Compound  Symmetry  Case  Functional  Remark  Result
MoP  P-6m2  free-standing 0.84 nm thick (10-10) film, 6 atomic layers, unlike faces with the top one P-terminated  DFT (r2SCAN)  not checked against measurements  excess energy over the bulk crystal (0 K) 0.495 eV/atom; excess energy per nominal surface area (0 K) 2.31 J/m²
the gas-phase dissociative electron attachment e⁻ + C2F3 → CF2 + CF⁻  -  parent molecule: trifluorovinyl radical  r2SCAN-D4//ωB97X-D3(BJ)  not checked against measurements  thermochemical threshold energy at 0 K 2.47 eV
FeF(CO)4⁻ formation by electron attachment to gas-phase FeF2(CO)4 with loss of a neutral fluorine atom  -  -  B2GP-PLYP-D3(BJ)//ωB97X-D3(BJ)  not checked against measurements; the double hybrid and the other functionals disagree; a ground state's spin is unsure  thermochemical threshold energy at 0 K -1.06 eV
fcc Cu(100) substrate with a thin melt-and-quench SiC coating  -  layer of 45 atoms per nm², mean of 2 samples, 102 Å² surface cell  DFT (r2SCAN)  a learned potential made the layer  mean Cu-C bond length between added atoms and the substrate 2.22 Å; mean Cu-Si bond length between added atoms and the substrate 2.46 Å